crystal  space group  case  functional  remark  result
free pair of neutral scandium and krypton atoms  -  energies in the center-of-mass system, classical scattering by the repulsive branch of the lowest state identified  scalar-relativistic ωB97M-V  not checked against measurements  momentum-transfer cross section (at 100 eV) 4.36 Å²; momentum-transfer cross section (at 300 eV) 2.53 Å²; momentum-transfer cross section (at 1000 eV) 1.23 Å²; momentum-transfer cross section (at 3000 eV) 0.597 Å²
reaction CH2NCH* → CH2N* + CH* on Mo/Si-terminated tetragonal MoSi2(110)  -  -  harmonic transition-state theory on r2SCAN+rVV10//rev-vdW-DF2  the same calculation in rev-vdW-DF2 missed its lab check on barriers  log10 of the forward rate constant in s⁻¹ (200 °C) 3.4; log10 of the forward rate constant in s⁻¹ (300 °C) 5.2; log10 of the forward rate constant in s⁻¹ (400 °C) 6.5; log10 of the backward rate constant in s⁻¹ (300 °C, per site at unit coverages) -8.5
NH2 adlayer on the Al-terminated Al3Ta(110) surface  -  supercell area of 1.4 nm²  RPBE//rev-vdW-DF2  not checked against measurements  mean formation energy per adsorbate (0.7 per nm², against NH3(g) and H2(g)) -0.84 eV; mean formation energy per adsorbate (2.9 per nm², against NH3(g) and H2(g)) -0.73 eV; mean formation energy per adsorbate (4.3 per nm², against NH3(g) and H2(g)) -0.65 eV; mean formation energy per adsorbate (5.7 per nm², against NH3(g) and H2(g)) -0.54 eV; mean formation energy per adsorbate (7.2 per nm², against NH3(g) and H2(g)) -0.44 eV
amorphous Al2O3 on amorphous InGaZnO4  -  O atom (bonded to 3 Al at 1.74 to 1.90 Å; 2.5 Å from the defect's centre; 5.1 Å into the amorphous Al2O3 from the interface) at an O vacancy (charge 0; 5.1 Å into the amorphous Al2O3 from the interface) in a stack  DFT-HSE06  one small model of the interface  intrinsic-atomic-orbital (IAO) charge of O (ground state) -0.90 e
the aqueous cleavage of the Si-B bond of SiH2(OH)-BH3⁻ (a cluster model of boron-doped silicon) by water  -  3 further explicit waters, in pure water, direct path with no adduct  ωB97M-V/C-PCM//B3LYP-D4  this method missed its lab check  Gibbs energy barrier at 25 °C (largest rise from the reactants or any minimum reached first) 143.8 kJ/mol; log10 of the Eyring rate per bond in s⁻¹ (25 °C, in pure water) -12.4
Ta2Si  No. 140  silicon-site vacancy (V_Si)  DFT-PBEsol  the same calculation in r2SCAN missed its lab check on diffusion in compounds  effective formation energy (stoichiometric crystal at 300 °C) 2.51 eV
amorphous SiO2 with a surface OH concentration of 4.1 × 10¹⁴ cm⁻²  -  etch step (*O)SiF3 + H2O(g) → *OH + SiF3(OH)(g) (H2O breaking the last Si-O back bond; once the site has reacted with 2 HF), initial bond lengths at one Si site: Si–F 1.56, 1.57, 1.57 Å, Si–O 1.60 Å, cell area 1.45 nm²  r2SCAN+rVV10  one patch of a glass that a learned potential made; one site of one small amorphous model; the surface is metastable, as it has a lower form  Si-O distance at the transition state (a bond that the reaction forms) 1.71 Å; O-H distance at the transition state (a bond that the reaction forms) 1.19 Å; O-H distance at the transition state (a bond that the reaction breaks) 1.24 Å; Si-O distance at the transition state (a bond that the reaction breaks) 1.90 Å; lower bound on the transition state's imaginary frequency 1060 cm-1
bare tungsten(110)  -  reaction Hf(OiPr)4 → Hf(OiPr)3* + OiPr* (Hf(OiPr)4 = tetraisopropoxohafnium) at a full inhibitor layer of acetylacetone (enol) (bound by Hacac → C5H7O2* + ½ H2; 2.7 per nm²), less one molecule per cell,, supercell area 1.48 nm², p_gas = 10 Pa  transition-state theory on rev-vdW-DF2//r2SCAN+rVV10  not checked against measurements; a higher saddle may lie on the way; from a constrained structure, not a true saddle; with estimated vibrations  Arrhenius activation energy of the reaction from the adsorbed state (250 °C) 0.21 eV; log10 of the rate constant of the reaction from the adsorbed state in s⁻¹ (250 °C) 11.0; log10 of the reverse rate constant in s⁻¹ (250 °C) 10.5; log10 of the forward rate per site in s⁻¹, ignoring the reverse reaction (250 °C) 2.0
AlIn3As4  No. 215  carbon substituting for aluminum (C_Al), ordered alloy  r2SCAN+rVV10  -  distance from the C atom to its nearest neighbour, As (charge 0) 2.12 Å; displacement of the C atom from the lattice site (charge 0) 0.01 Å
substitutional nitrogen impurity (N_O) in an amorphous oxide of In and Zn in the atomic ratio 1:2  -  at an O site with original Zn–O bonds of 1.95 and 1.98 Å and In–O bonds of 2.17 and 2.28 Å  HSE06 (relaxed in HSE06)  a learned potential made the glass; not checked against measurements, and a related check on crystals missed; one site in one model  transition level below conduction band (+1/0) 0.60 eV; transition level below conduction band (0/-1) 0.17 eV; transition level above valence band (+1/-1) 1.69 eV; transition level above valence band (+1/0) 1.47 eV; transition level above valence band (0/-1) 1.90 eV
alpha-Al2O3  R-3c  C on Al's site next to Ca on Al's site, charge 0, C1 symmetry, local vibrational mode: the highest of 3, mainly a stretch of O-C  DFT-r2SCAN  -  share of the mode's kinetic energy (on the defect's C) 0.71; share of the mode's kinetic energy (on an O 1.25 Å from the defect's C) 0.25; share of the mode's kinetic energy (on an O 1.29 Å from the defect's C) 0.02; angle of the motion from the c axis (for the defect's C) 84 degrees
m-HfO2  -  hydrogen-aluminum pair (H_i–Al_Hf), total magnetic moment 1 μB for q = -1 and 0 μB for q = -2, metastable configuration at q = -1  HISS  one charge is never the lowest (negative U); it has rearranged away from the named sites; this method missed its lab check  transition level above valence band (-1/-2) 3.36 eV; transition level below conduction band (-1/-2) 3.22 eV